{"formula": "[VO(C2O4)(OH)(H2O)2] species in an aqueous medium", "case": "distorted octahedral, singlet, ligand bound by 2 carboxyl O; ligand, in any protonation state: oxalate", "xc": "ωB97M-V/SMD//B3LYP-D4 with no outer waters", "min. Wiberg BO for V–O(carboxyl)": 0.48, "maximum V–O(carboxyl) Wiberg bond index (WBI)": 0.58, "V–oxo bond order (Wiberg)": 2.14, "Wiberg bond index (WBI) between V and the hydroxo ligand": 1.07, "lowest V–OH2 Wiberg bond index": 0.15, "maximum V–OH₂ Wiberg bond index": 0.35}